the (110) KBiS2 surface (P4/mmm, no. 123) (8.9 Å thick layer) was studied in DFT-PBEsol, where its mean distance to the nearest neighbour equals 2.820 Å, its distance between the film's outermost nuclei equals 6.843 Å and its shortest distance between two atoms equals 2.755 Å.
Within DFT-PBEsol, In on the Zr site (In_Zr) in BaSrHfZrO6 (P4/mmm, no. 123) (1 of 4 replaced) is found to have a substitution energy of 7.6 eV.
Within DFT-PBEsol, a neutral Zn vacancy defect (Vac_Zn) in Zn4GeSiO8 (I-4, no. 82) (relative to the pure elements, supercell of 28 atoms) is found to have a formation energy of 6.4 eV.
Within RPBE, the (110) surface of L10 AgAu (P4/mmm) (10.3 Å film) is found to have a density of states within about 0.2 eV of the Fermi level of 0.241 states/eV per atom.
Pb on the Li site (Pb_Li) in NaLiAg2Cl4 (Pmm2, no. 25) (1 of 4 replaced) was studied in DFT-PBE (remark: doubtful: it includes the strain energy of another functional's geometry), where its substitution energy equals 3.0 eV.
Within DFT-PBEsol, S substituting for P in BaIr2P2 (I4/mmm) (1 in 10) is found to have a lattice constant a of 3.941 Å, a lattice constant c of 12.54 Å, a mean distance from the doped site to its 4 nearest neighbours of 2.470 Å and a change in volume per atom of -0.170 %.
Within DFT-PBEsol, the (010) BaGa2As2 surface (P21/c, no. 14) (4.9 Å thick layer) is found to have an ionization energy of 3.5 eV.
the (11-20) Cu2InAlO4 surface (R-3m, no. 166) (7.7 Å thick layer) was studied in DFT-PBEsol, where its electron affinity equals 4.2 eV.